Computed values

With DFT-r2SCAN, we obtain for triclinic BaIrGa3 (P-1, No. 2) an average atomic basin volume of barium from Bader analysis of 29.8 Å^3, an average atomic basin volume of iridium from Bader analysis of 28.2 Å^3 and an average atomic basin volume of gallium from Bader analysis of 20.9 Å^3.
With r²SCAN+rVV10, we obtain for GdO(NO3) (Aem2) an average atomic basin volume of gadolinium from Bader analysis of 14.7 Å^3, an average atomic basin volume of nitrogen from Bader analysis of 5.5 Å^3 and an average atomic basin volume of oxygen from Bader analysis of 13.4 Å^3.
Calculations on monoclinic V2I3Br3 (Pm, No. 6) with r²SCAN+U+rVV10 yield an average atomic basin volume of vanadium from Bader analysis of 10.7 Å^3, an average atomic basin volume of iodine from Bader analysis of 43.5 Å^3 and an average atomic basin volume of bromine from Bader analysis of 35.8 Å^3.
With r²SCAN+rVV10, we obtain for TlGeI3 (Pnma) an average atomic basin volume of thallium from Bader analysis of 32.0 Å^3, an average atomic basin volume of germanium from Bader analysis of 19.4 Å^3 and an average atomic basin volume of iodine from Bader analysis of 42.7 Å^3.